First-principles data

[r2SCAN+rVV10] pristine TiN (100) facet, surface Ti atom (bonded to 5 N, and to N of the adsorbate; 0.1 Å below the adsorbate-free surface's top heavy atom; one of 2 alike) beside reacted NF3 (split into N (on N and Ti) and 3 × F (on Ti)), adsorbed at an areal density of 0.86/nm² (remark: other products may be lower): shortest Ti–N bond length = 2.07 Å, maximum Ti–N bond length = 2.19 Å, titanium–nitrogen bond distance to the adsorbate = 1.99 Å